Formula & Space group & Case & Method & Electron affinity [eV] \\
\hline
CdZn3S2Se2 & Cm & (010) surface, 9.9 Å film & SOGGA & 4.0 \\
AgNa$_2$Cl$_3$ & No. 139 & (001) surface, 8.3 Å thick film & TASK & 1.3 \\
rhombohedral KO$_3$I & - & (11$\bar{2}$0) surface, 9.2 Å thick film & PBEsol+D3(BJ) & 3.0 \\
TiHfSi$_2$O$_8$ & No. 71 & (010) surface, 9.4 Å thick film & TASK & 5.9 \\
KCNSe & No. 14 & (010) surface, 3.7 Å thick film & DFT-r2SCAN & 1.2 \\
ordered Mg$_{0.5}$Cd$_{0.5}$S & No. 33 & (100) surface, 10.6 Å thick film & HSEsol & 3.7 \\
SrBa$_2$S$_3$ & - & slab model of the (100) surface, ~11 Å thick ({110} of the parent cubic lattice), outermost Ba replaced by Ra & DFT-HSE06 & 1.5 \\
NbYO$_4$ & No. 13 & (010) surface, 5.4 Å thick film & DFT-HSE06 & 2.5 \\
AgLi$_2$NaI$_4$ & No. 121 & (100) surface, 13.2 Å thick film & DFT-r2SCAN & 3.1 \\
TlLi$_2$Cl$_3$ & No. 71 & (010) surface, 10.2 Å thick film & r²SCAN+SOC & 2.9 \\
AuGaTe3 & P-1 & (010) surface, 19.2 Å film & DFT-HSE06 & 4.5 \\
NiCs$_2$Po$_2$ & No. 71 & (010) surface, 4.2 Å thick film & HSE12 & 3.6 \\